zinc-blende gallium(III) phosphide (F-43m), Sn-on-P substitution (Sn_P), charge -1, atom: P with 4 Ga at 2.33 to 2.36 Å, 3.9 Å from the defect by r²SCAN ΔSCF (remark: such values missed their lab check, which had only other elements; one k-point can split like atoms by about 0.3 eV) -> ΔE_B(P 2p) relative to the perfect crystal -0.33 eV, initial-state component of the phosphorus 2p XPS chemical shift, referenced to the defect-free host -0.32 eV, ΔE_B(P 2p) due to final-state effects (vs. the pristine host) -0.01 eV
a-In-Ga-O (cation ratio In:Ga = 1:1), Ga atom (bonded to 4 O; 2.49 Å from the defect) at interstitial H (charge +1; as a hydroxyl; nearest metals Ga at 2.4 Å, Ga at 2.5 Å, Ga at 2.5 Å, Ga at 2.6 Å and In at 3.2 Å) by LAK on r²SCAN geometries (remark: such values missed their lab check; a learned potential made the glass) -> ⁷¹Ga quadrupole coupling constant (C_Q) 16.7 MHz
Hf0.25Zr0.75O2:Sc (Pca2₁, 12.5% cation-site substitution, 3.12% of O sites vacant for charge balance), zero external stress, one Zr21Hf7Sc4O62 SQS supercell, one domain, index 1 for the long axis and 3 for the polar axis, pointing along P relative to fluorite by HSE (remark: not checked against measurements; the polar phase is strongly distorted) -> piezoelectric tensor element e31 -0.18 C/m², piezoelectric tensor element e32 -1.28 C/m², piezoelectric tensor element e15 -0.02 C/m², piezoelectric tensor element e24 0.63 C/m²
the aqueous cleavage of the Ge-Si bond of GeH3-SiH3 (a cluster model of SiGe) by F⁻ with NH4⁺, 3 further explicit waters, etchant at 1 mol/L, its parts already together, direct path with no adduct by ωB97M-V/C-PCM//B3LYP-D4 (remark: this method missed its lab check; in ωB97M-V/SMD it lies below a neighboring minimum, so is no barrier from that side) -> Gibbs free energy of TS3 (H transfer) relative to the separated reactants at 25 °C 152.7 kJ/mol
amorphous Ga-Zn oxide (Ga:Zn = 1:1), O atom (bonded to 2 Ga and 2 Zn; 2.85 Å from the defect) at an O vacancy holding one H (charge +1; as H on metal; the missing O was bonded to 1 Ga and 2 Zn; nearest metals Ga at 1.7 Å, Zn at 2.0 Å, Zn at 2.2 Å, Zn at 2.9 Å and Zn at 3.8 Å) by LAK on r²SCAN geometries (remark: such values missed their lab check; a learned potential made the glass) -> C_Q(¹⁷O) 3.17 MHz
zinc-blende gallium(III) arsenide, vacancy–Se defect pair (Vac_Ga–Se_As), minimum-energy configuration at every charge state by HSE (remark: it may have changed its form) -> formation energy shift for q = -1 at E_F = E_V under -2% in-plane biaxial strain on (001), energetically preferred orientation -318 meV
a-In-Zn-O (cation ratio In:Zn = 1:2), O atom (neighbours Zn at 1.94 Å (which has 5 O), In at 2.10 Å (6 O), In at 2.14 Å (6 O), In at 2.28 Å (5 O)), melt-quench model no. 5, without defects by HSE06 ΔSCF on r²SCAN geometries (remark: not checked against measurements; a learned potential made the glass) -> O 1s BE shift vs. mean O BE of the defect-free film -0.20 eV
wurtzite ZnO (P63mc), Os on Zn's site, net spin 2 μB at charge +2 and 3 μB at charge +1, in a metastable form at charge +2 by r²SCAN (remark: the spin is unsure; this method missed its lab check) -> E(2+/+) - E_VBM 1.25 eV, E_CBM - E(2+/+) 0.01 eV
gaseous Ga(vinyl)3, name: trivinylgallium by G0W0@ωB97X-D3(BJ)//ωB97X-D3(BJ) (remark: not checked against measurements) -> negative of the energy of occupied level 2 relative to vacuum, counted from the highest, degenerate levels grouped 10.1 eV, negative of the energy of occupied level 3 relative to vacuum, counted from the highest, degenerate levels grouped 10.6 eV, negative of the energy of occupied level 4 relative to vacuum, counted from the highest, degenerate levels grouped 12.9 eV, negative of the energy of occupied level 5 relative to vacuum, counted from the highest, degenerate levels grouped 13.7 eV, negative of the energy of occupied level 6 relative to vacuum, counted from the highest, degenerate levels grouped 14.4 eV, negative of the energy of occupied level 7 relative to vacuum, counted from the highest, degenerate levels grouped 15.6 eV
quartz (silicon dioxide) (P3221), O–Zr defect pair (O_i–Zr_Si), N↑ − N↓ equivalent to 1 μB at q = +1 and 0 μB at q = 0 by r²SCAN (remark: it has rearranged away from the named sites; such energies were too low in their lab check) -> vertical emission energy for radiative capture of an electron by the defect in charge state +1 3.07 eV, vertical hole photoionization energy of the defect in charge state +1 3.54 eV
SiH3Cl* → SiH3* + Cl* on the Si-terminated tetragonal MoSi2(112) surface with 4.0 N(CH3)2/nm² preadsorbed, 1.24 nm² surface supercell by harmonic transition-state theory on r²SCAN+rVV10//rev-vdW-DF2 (remark: the same calculation in rev-vdW-DF2 missed its lab check on clean surfaces' barriers; an adsorbed state may be short-lived; the barrier may be too low, as DFT didn't follow the whole path) -> base-10 logarithm of the per-site reverse rate constant in s⁻¹ at 300 °C and unit coverages -5.6
Al vacancy near the SiO2/polar-Al0.25Ga0.75N interfaces, 3.9 Å into Al0.25Ga0.75N from interface 2, N-face Al0.25Ga0.75N (000-1) / SiO2, 4-fold N coordination by HSE (remark: one site in one model; the defect moves or rebonds away from this site; not converged with the cell's size; this method missed its lab check; includes rebonding) -> mass-weighted distortion ΔQ (+3/0) 13.2 amu^½ Å
SiH3Cl/WSi2(112) adsorption system (tetragonal phase, Si-terminated, 9.6 Si/nm² preadsorbed), 1.24 nm² surface supercell by rev-vdW-DF2 -> total net Bader charge summed over the adsorbate atoms -0.04 e, change in work function due to adsorption -0.15 eV, ω_max of the adsorbate (harmonic) 2197 cm⁻¹
the aqueous oxidation of the Si-Si bond of SiH(OSiH3)2-SiH3 (a cluster model of silicon's native oxide) by H2O2 with F⁻, 3 further explicit waters, etchant at 1 mol/L, its parts already together, multistep oxidation by LC-ωPBE-D3(BJ)/SMD//B3LYP-D4 (remark: this method missed its lab check; the change with temperature is unreliable) -> log₁₀(k_TST/s⁻¹) per bond (80 °C, [preassociated etchant] = 1 M) -3.3
isolated Cr(ads) at step B (triangular microfacet) of Rh(111) by RPBE -> E(step foot) − E(terrace) -0.631 eV
zinc-blende gallium antimonide, Si-on-Sb substitution (Si_Sb), minimum-energy configuration at every charge state by HSE (remark: not checked against measurements) -> ΔE_form at ε_vol = -1.5% (hydrostatic), q = -1, E_F at VBM -83 meV, ΔE_form at ε_vol = +1.5% (hydrostatic), q = -1, E_F at VBM 79 meV, ΔE_form (-2% biaxial strain, (001) plane, q = -1, E_F at VBM) -212 meV, ΔE_form (+2% biaxial strain, (001) plane, q = -1, E_F at VBM) -21 meV, ΔE^f (q = -1, E_F = E_v, σ ∥ [110], ε = -1%) -91 meV, ΔE^f (q = -1, E_F = E_v, σ ∥ [110], ε = +1%) -4 meV
EtNH2 adsorbed on bare monoclinic ZrO2(-111), undissociated, 0.75 molecules/nm² by HSE06-D3//r²SCAN+rVV10 -> adsorption energy, defined as E(adsorbate/surface) − E(surface) − E(free adsorbate) -1.62 eV
F_N defect near the interface of Si3N4 with the polar faces of GaN, depth 1.2 Å in the GaN, Ga-polar (0001) face against Si3N4, interface 1 by HISS (remark: one site in one model; a metastable level in HSE06; the same calculation in HSE06 missed its lab check) -> Fermi level position above the GaN VBM where the stable charge state changes between +2 and +1 3.42 eV, Fermi level position above the GaN VBM where the stable charge state changes between +1 and 0 2.76 eV
Pt adatom on free-standing 1H-phase MoS2 monolayer under 2% biaxial tension with a top-face and a bottom-face S vacancy placed as close as possible, transition state for permeation through the layer by r²SCAN+rVV10 (remark: the top is a crossing of two electronic states) -> atom-to-midplane distance of the sheet 0.41 Å, Pt Bader charge -0.80 e, distance of closest approach between Pt and Mo atoms 2.34 Å, structural deformation energy of the sheet 2.91 eV
single Rh adatom at a close-packed step of Pt(100) by r²SCAN+rVV10 (remark: this method missed its lab check on metal adatoms; the program warned about an electronic state; functionals disagree on its spin) -> ΔE_ads at the bottom of the step, from the free atom (negative for exothermic adsorption) -5.241 eV
lanthanum and scandium co-doped monoclinic ZrO2 (P21/c) on 3.12% and 3.12% of cation sites respectively, with 1.56% of O sites vacant for charge compensation, relaxed lattice parameters and positions (zero stress), one Zr30LaScO63 SQS, no configurational averaging by r²SCAN (remark: not checked against measurements) -> pseudocubic short-axis length 5.164 Å, intermediate pseudocubic lattice parameter 5.237 Å, length of the longest pseudocubic cell edge 5.339 Å
interstitial O near the Al2O3–GaAs(001) interface (Ga-terminated GaAs), 0.5 Å into the GaAs from interface 2, the lower cation-terminated (001) face of GaAs against Al2O3, bonded to 1 As + 1 Ga at charge 0, bonded to 1 Al + 2 Ga at charge -2, Fermi level at the VBM of GaAs, against O2 molecules by HISS (remark: one site in one model; its depth differs with its charge; not checked against measurements) -> E_f (q = -1) 0.58 eV, E_f (q = -2) 1.20 eV
adsorbate-free Au(111) surface, ordered monolayer of the alcohol C18H38O (R-OH → RO* + ½ H2, R = octadecyl), coverage 4.58 molecules nm⁻², 1 per surface cell by rev-vdW-DF2 (remark: this kind of calculation missed its lab check; such tilts were far too large; without the herringbone reconstruction) -> chain tilt θ_t away from the perpendicular to the surface 39 deg
initially bare GaN(10-10), after adsorbing 6.1 HBr per nm², 0.99 nm² cell by r²SCAN+rVV10 (remark: from a provisional projection) -> bond-averaged H-N ICOHP for added H atoms with N coordination number 1 -8.58 eV, avg. H-N bond order from ICOBI, added H on 1 N 0.82